Simulation summary

When an N atom (in C7H11HfN; bonded to 2 C and Hf, and to Zr of the surface) of the adsorbed product of the step O-H* + O-Hf(C5H5)(NMe2)2* → (O)2Hf(C5H5)(NMe2)* + HNMe2 (earlier: HfCp(NMe2)3 binds at O-H and loses NMe2 as HNMe2) on hydroxylated monoclinic ZrO2 (-111) facet with 4.5 μ-OH groups per nm² (at a coverage of 0.75/nm²) is calculated with PBEsol ΔSCF on r²SCAN+rVV10 geometries (remark: not checked against measurements; the product may have lower forms), the core-level N 1s binding-energy shift (relative to N bonded to 2 C and Hf in gaseous HfCp(NMe2)3, a mean over 3 such atoms) is -0.04 eV. We ran TASK on S on N's site with added H near the interface of Si3N4 on the polar faces of GaN (Si3N4/GaN interface 1, gallium-polar (0001) orientation of the GaN, 3.9 Å into the GaN) (remark: one site in one model; shallow levels aren't counted) and found that its stable charge with the Fermi level at the VBM of GaN is 2 e and its stable charge with the Fermi level at the CBM of GaN is 0.00 e. We ran rev-vdW-DF2 on the reaction Ir(C2H4)2(acac)* → Ir(C2H4)2* + acac* on Ir(211) precovered with 7.7 CO per nm² (1.82 nm² cell, acac: acetylacetonate) (remark: this method missed its lab check on clean surfaces' barriers; the barrier may be too high, as the path starts above the reactants' lowest state; DFT didn't follow the whole path) and found that its activation barrier from the adsorbed reactant is 0.40 eV and its energy of the transition state relative to the gas-phase reactant is -0.53 eV. When the substitution step from [TaO(H3SiO4)(OH)3(H2O)]⁻ to [Ta(H3SiO4)2(OH)4]⁻ in water (H4SiO4 consumed, H2O released) (ligand, in any protonation state: silicate) is calculated with ωB97M-V/SMD//B3LYP-D4 with 12 explicit outer waters (remark: not checked against measurements, and ωB97M-V/SMD's mean absolute error on binding constants is 2.5 log units), the log10 of the equilibrium constant at 25 °C is 4.6 and the standard Gibbs energy of reaction at 25 °C is -26.0 kJ/mol. We ran r²SCAN ΔSCF on r²SCAN+rVV10 geometries on an F atom (in F4W; bonded to W, and to Hf of the surface; F-W 2.02 Å, F-surface Hf 2.17 Å) of the adsorbed product of the step WF5* → WF4* + F* (earlier: WF6 dissociates at its bond to F) on clean monoclinic HfO2(-111) surface (at a coverage of 0.76/nm²) (remark: its lab check passed, but had no case like this; the product may have lower forms) and found that its core-level F 1s binding energy (from the vacuum level of the adsorbate-free surface, calibrated to one measured line) is 690.89 eV. When the band of the Mo-S stretch of S bonded to Mo and Zn (one mode per cell) at the reacting site after the step S-H* + MoO2Cl2 → S-MoO2Cl* + HCl on (110) face of zinc-blende ZnS covered with one H2S per outermost zinc atom, with one in three molecules dissociated into SH and H (simulation cell of 1.2 nm²) is calculated with DFT (PBEsol) (remark: the product may have lower forms), the mean length of the stretching bonds is 2.245 Å. We ran r²SCAN+rVV10 on a surface Si atom (bonded to 2 Si and 4 Ti, and to B of the adsorbate; level with the adsorbate-free surface's top heavy atom) beside intact adsorbed BH3 on bare C54-TiSi2(001) (coverage 0.64 per nm²) (remark: the thin slab distorts; the surface is metastable, as it has a lower form; a bond of the surface opens) and found that its shortest bond length Si-Si is 2.51 Å, its longest bond length Si-Si is 2.53 Å, its shortest bond length Si-Ti is 2.53 Å, its longest bond length Si-Ti is 2.84 Å and its bond length Si-B (to the adsorbate) is 2.01 Å. When a freestanding 1.51-nm-diameter nanowire oriented along the [001] direction of NiSi (No. 62) (wire stoichiometry Ni42Si42, 84 atoms in the 1D unit cell) is calculated with r2SCAN meta-GGA (remark: this method missed its lab check on elements' work functions; partly reconstructed from the ideal cut), the work function is 4.63 eV. We ran rev-vdW-DF2//r²SCAN+rVV10 on the etch step (*NH)2(*O)SiF + HF(g) + NH3(g) → (*NH)2SiF2 + *OH + NH3(g) (HF breaking the Si-O back bond, with NH3 as the proton's relay; NH in place of two of the site's O neighbours) on α-cristobalite SiO2(101) slab terminated by 4.9 single Si–OH groups per nm² of surface (in-plane cell area of 1.63 nm²) (remark: not checked against measurements) and found that its reaction energy (from the separated reactants to the separated products) is 0.09 eV and its reaction energy (from the separated reactants to the separated products, at the best site found) is -0.17 eV. We ran RPBE at r²SCAN's lattice on a Mg(Ga)-Si(Ga) pair in GaAs (charge 0, Cs symmetry, local vibrational mode: the highest of 6) and found that its harmonic wavenumber (64-site cell, one k-point) is 393 cm-1. When the reaction Ni(CH2CHCH2)(Cp)* → Ni(CH2CHCH2)* + (Cp)* on Si-terminated NiSi2(111) precovered with 5.2 I per nm² (1.15 nm² cell) is calculated with optB88-vdW//rev-vdW-DF2 (remark: the same calculation in rev-vdW-DF2 missed its lab check on clean surfaces' barriers; any barrier to entering the layer is left out; DFT didn't follow the whole path), the energy of the transition state relative to the gas-phase reactant is -0.22 eV. When N on O's site in rhombohedral BaTiO3 (R3m) (in the growth that favours it most, with chemical potentials relative to the elements of -1.03 eV for N and -4.12 eV for O) is calculated with r²SCAN with HSE06 band edges (remark: not checked against measurements), the formation energy with Fermi level at valence band top (charge +4) is -3.40 eV, the formation energy with Fermi level at valence band top (charge +3) is -2.32 eV, the formation energy with Fermi level at valence band top (charge +2) is -0.82 eV, the formation energy with Fermi level at valence band top (charge +1) is 0.67 eV, the formation energy with Fermi level at valence band top (charge 0) is 2.21 eV and the formation energy with Fermi level at valence band top (charge -1) is 3.88 eV. We ran transition-state theory on HSE06-D3(BJ)//r²SCAN+rVV10 on the reaction AlCl3(g) → AlCl2* + Cl* (dissociative adsorption; AlCl2 goes to the N atom and Cl to the Ga atom) at two top atoms that face each other across a trough (bare Ga and bare N) on clean (10-10) surface of GaN (surface supercell of 1.32 nm²) (remark: r2SCAN+rVV10 missed its lab check on barriers) and found that its log10 of the rate constant of crossing the barrier in s⁻¹ (from the adsorbed state, 700 °C) is 11.0, its log10 of the rate constant of crossing the barrier in s⁻¹ (from the adsorbed state, 900 °C) is 11.2 and its log10 of the rate constant of crossing the barrier in s⁻¹ (from the adsorbed state, 1100 °C) is 11.4. We ran ωB97M-V//r²SCAN+rVV10 on WF6 adsorbed on AlN(10-10), with one OH on each top Al and one H on each top N (coverage 1.08 per nm², intact) (remark: not checked against measurements; partly dissociated, with a bond stretched by over 18%; the surface is metastable, as it has a lower form; at best metastable, as a reacted form is lower in r2SCAN+rVV10; a bond of the surface opens) and found that its adsorption energy (negative if bound) is -1.30 eV. We ran transition-state theory with Eckart tunneling on r²SCAN-D4//ωB97X-D3(BJ) on IrCl(CO)3 + SiH3 → Ir(CO)3 + SiH3Cl (abstraction, gas phase) (remark: not checked against measurements; in ωB97M-V at 300 °C it's limited by collisions, so only an upper bound; overstated, as the saddle lies below the reactants; strong spin-orbit coupling is left out) and found that its log10 of the rate constant in cm³ molecule⁻¹ s⁻¹ (100 °C, high-pressure limit) is -9.4, its log10 of the rate constant in cm³ molecule⁻¹ s⁻¹ (200 °C, high-pressure limit) is -9.3, its log10 of the rate constant in cm³ molecule⁻¹ s⁻¹ (300 °C, high-pressure limit) is -9.3 and its log10 of the rate constant in cm³ molecule⁻¹ s⁻¹ (400 °C, high-pressure limit) is -9.5. We ran harmonic transition-state theory on r²SCAN+rVV10//rev-vdW-DF2 on the splitting of surface-bound HI into hydrogen and iodine adatoms on the (111) face of rhodium already carrying 9.9 CO per square nanometer (A = 1.01 nm²) (remark: the same calculation in rev-vdW-DF2 missed its lab check on clean surfaces' barriers; the layer rearranges into a higher form than its reference, and a lower one may exist; the slab's lower magnetic state isn't used) and found that its log10 of the forward rate constant in s⁻¹ (200 °C) is 6.9, its log10 of the forward rate constant in s⁻¹ (300 °C) is 7.9 and its log10 of the forward rate constant in s⁻¹ (400 °C) is 8.6. When Cl diffusion in bulk fcc Au is calculated with DFT (PBEsol) (remark: the same calculation in r2SCAN missed its lab check), the migration barrier of the pair of substitutional Cl and a vacancy on Au sites is 0.88 eV. We ran harmonic transition-state theory on r²SCAN+rVV10//rev-vdW-DF2 on the reaction Mo((CH3)3CN)2(N(CH3)2)2* + H* → Mo((CH3)3CN)2(N(CH3)2)* + HN(CH3)2* on Si-terminated hexagonal MoSi2(10-11) (remark: the same calculation in rev-vdW-DF2 missed its lab check on barriers; a much lower path may exist; only an estimate, as no saddle converged) and found that its log10 of the forward rate constant in s⁻¹ (200 °C, per site at unit coverages) is -4.4, its log10 of the forward rate constant in s⁻¹ (300 °C, per site at unit coverages) is -1.4, its log10 of the forward rate constant in s⁻¹ (400 °C, per site at unit coverages) is 0.7 and its log10 of the backward rate constant in s⁻¹ (300 °C, per site at unit coverages) is -14.9. When a C(Si)-Ti(Si) pair in β-Si3N4 (charge -3, spin 1/2, about C1 symmetry, nucleus: Si with 4 N at 1.70 to 1.76 Å, 2.95 Å from the atom with the most spin) is calculated with DD-PBE0 on HSE06 geometries, the net spin on the atom (in its Voronoi cell) is 0.002 electrons. We ran PBE0-D3(BJ)/SMD//B3LYP-D4 on Si–Si bond cleavage by aqueous NH2O⁻ at the (111)-like SiH-Si corner site of the H-terminated Si10 cage cluster (plus 3 explicit H2O, etchant conc. 1 M, proceeding associatively) (remark: this method missed its lab check; no saddle was found, so a constrained structure stands in for it) and found that its Gibbs energy of the second transition state relative to the separated reactants (Si-Si breaks, 25 °C) is 59.2 kJ/mol. We ran LAK on r²SCAN geometries on an O atom (bonded to 2 Ga and 2 Zn; 2.21 Å from the defect) at an O vacancy with two H 3.4 and 5.8 Å away (charge +2; as one H on metal and a hydroxyl; the missing O was bonded to 2 Ga and 1 Zn; the metals nearest to the vacant site are Ga at 1.7 Å, Ga at 2.0 Å, Zn at 2.2 Å, Ga at 3.3 Å and Zn at 3.4 Å) in a-GaZnO (Ga:Zn = 2:1) (remark: such values missed their lab check; a learned potential made the glass; includes a lasting rearrangement of the glass) and found that its quadrupole coupling C_Q of ¹⁷O is 2.54 MHz. We ran LAK on r²SCAN geometries on InGaZnO4 (R3m) with Ti on 4% of the Zn sites (4.9×10²⁰ cm⁻³) (crystal with Ga and Zn in separate layers, periodic array of neutral dopants, at the undoped r2SCAN lattice, no spin-orbit coupling) (remark: the same calculation in HSE06 missed its lab check) and found that its Fermi level above the valence band edge is 3.068 eV, its rise of the absorption edge is 1.100 eV, its optical effective mass of the electrons is 0.428 m_e and its unscreened plasma energy is 1.78 eV. We ran HSE06 hybrid DFT on the Pd(Ga) defect in β-Ga2O3 (charge -1, spin 1, on the Ga site with 6 O at a mean 2.00 Å, about Cs symmetry, nucleus: Ga with 4 O at 1.84 Å, 3.29 Å from the atom with the most spin) (remark: the isotropic part lacks core polarization) and found that its isotropic ⁶⁹Ga hyperfine coupling a is -4.21 MHz and its axial ⁶⁹Ga hyperfine coupling b (A∥ = a + 2b) is -0.31 MHz. When a surface S atom (bonded to Ge, and to Hf of the adsorbate; accepting an H bond from S; 0.1 Å below the adsorbate-free surface's top heavy atom) beside the adsorbed product of the step S-H* + HfCl4 → S-HfCl3* + HCl on Ge(100)(2×1) with 0.5 ML SH and 0.5 ML H paired on each dimer, with SH confined to one side of the row (at a coverage of 0.78/nm²) is calculated with r²SCAN ΔSCF on r²SCAN+rVV10 geometries (remark: its lab check passed, but had no case like this; the product may have lower forms), the core-level S 2p3/2 binding energy (from the vacuum level of the adsorbate-free surface, calibrated to one measured line) is 166.25 eV.